DFT results

aqueous cleavage of the Sb-O bond of Sb(OH)2-OSb(OH)2 (a cluster model of the native oxide of a III-V compound of Sb) by H3PO4, 3 additional explicit water molecules, 1 M etchant, associative mechanism
functional: ωB97M-V/C-PCM//B3LYP-D4
remark: this method missed its lab check; the change with temperature is unreliable
log10 of the Eyring rate per bond in s⁻¹ (80 °C, 1 mol/L of etchant): 5.0
log10 of the Eyring rate per bond in s⁻¹ (160 °C, 1 mol/L of etchant): 4.2

gaseous CH3Br⁻, doublet, in loosely held pieces, anion of: bromomethane
functional: ωB97X-D3(BJ)
shortest C-H distance: 1.083 Å
C-Br distance: 3.893 Å

half-monolayer (2×1) phase of O in triply coordinated sites on Mo(110), surface Mo atom (bonded to O and 10 Mo, and to O and C of the adsorbate; 1.1 Å below the adsorbate-free surface's top heavy atom) beside intact adsorbed butanal, surface coverage 0.89 nm⁻²
functional: PBEsol ΔSCF on r2SCAN+rVV10 geometries
remark: its lab check passed, but had no case like this
core-level Mo 3d5/2 binding energy (from the Fermi level, calibrated to one measured line): 228.28 eV
core-level Mo 3d5/2 binding-energy shift (relative to the substrate's own line): 0.38 eV

Mg substituting for one Ti atom at a depth of 4.2 Å in Al-terminated γ-TiAl(110), hkl relative to the axes of the 4-atom unit cell
functional: r2SCAN+rVV10 on rescaled rev-vdW-DF2 geometries
remark: the same calculation in rev-vdW-DF2 missed its lab check on pure metals; the slab may have a lower magnetic state
substitution energy (Mg taken from solid Mg, Ti returned to solid Ti): 0.89 eV